Sr$_2$CmTaO$_6$ (P1, #1)
functional: DFT-HSE06
theoretical E$_g$: 4.7 eV

Cs$_7$Sn$_2$I$_8$Br$_3$ (P4/mmm, #123)
functional: r²SCAN+rVV10
net spin moment: 0.0 μB per atom

FeSeO$_4$ (Cmcm, #63)
functional: r²SCAN+U
net spin moment: 0.0 μB per atom

Ti$_3$Nb$_4$C (C2/m, #12)
functional: r²SCAN+rVV10
formation enthalpy: -0.2 eV atom⁻¹

Ti$_6$PdSb (Fm-3m, #225)
functional: DFT-r2SCAN
formation enthalpy: -0.3 eV atom⁻¹

Ba$_2$La$_2$Cu$_4$O$_9$ (P4mm, #99)
functional: DFT-r2SCAN
mass per unit volume: 6.48 g/cc
cohesive energy: 5.24 eV atom⁻¹
density of states at the Fermi energy: 0.026 per eV per atom

elpasolite Cs$_2$AgBiCl$_6$
functional: r²SCANh
theoretical direct band gap: 3.87 eV
mass per unit volume: 4.18 g/cc

ordered Rb0.5K1.5O (P-4m2)
functional: DFT-r2SCAN
high-frequency dielectric constant ε$_∞$ (r2SCAN): 3.02

(Br$_2$)(Cl$_2$)(ICl$_3$) (P1, #1)
functional: DFT-r2SCAN
high-frequency dielectric constant ε$_∞$ (r2SCAN): 4.85

Li$_8$Ba$_2$Cd$_9$ (R-3m, #166)
functional: DFT-r2SCAN
max. atomic moment: 0.07 μB
magnetization: 0.02 T
absolute value of the spin polarization at E$_F$: 9 %
magnetic energy difference ΔE = E$_{other}$ − E$_{FM}$ (lowest-energy other order): 17 meV per magnetic atom

SrNi$_3$O$_6$ (C2/m, #12)
functional: r²SCAN+U
max. atomic moment: 1.66 μB
magnetization: 0.00 T
magnetic energy difference ΔE = E$_{other}$ − E$_{FM}$ (lowest-energy other order): -4.9 meV per magnetic atom

Nb$_3$V$_3$O$_{13}$ (Cm, #8)
functional: DFT-r2SCAN
net spin moment: 0.2 μB per atom